| Crystal | Space group | System | Functional | Mean outward shift of the defect site's first shell of neighbours [Å] | Largest shift of a host atom [Å] |
|---|---|---|---|---|---|
| SrPtAuIn | R3m | neutral Pt-on-In antisite, 32-atom cell | r²SCAN | -0.037 | 0.145 |
| tetragonal Ti₂IrRhNi₂Al₂ | P4̄m2 | neutral antisite titanium on the aluminum sublattice, 32-site supercell | r²SCAN | -0.004 | 0.082 |
| tetragonal ordered Zr₀.₆Ti₀.₄N | I4/mmm | neutral antisite titanium on the zirconium sublattice (site 2 of 2), 50-site supercell | r²SCAN | -0.046 | 0.079 |
| hexagonal LiNbTe₂ | P6₃/mmc | neutral antisite lithium on the niobium sublattice, 32-site supercell | PBEsol | 0.026 | 0.179 |
| trigonal NaSr₂Ta₃O₉ | P3̄m1 | neutral tantalum vacancy defect (site 1 of 2), 30-site supercell | r²SCAN | 0.112 | 0.716 |
| cubic Cu₅Sn | F4̄3m | neutral copper vacancy defect (6-fold site), 24-site supercell | r²SCAN | -0.109 | 0.172 |
| Sc6ZrS8 | Fm-3m | neutral Zr-on-Sc antisite, 30-atom cell | r²SCAN | 0.022 | 0.027 |
| monoclinic Na₂In₂GeSe₆ | Cc | neutral selenium vacancy defect (site 5 of 6), 44-site supercell | r²SCAN | -0.081 | 0.580 |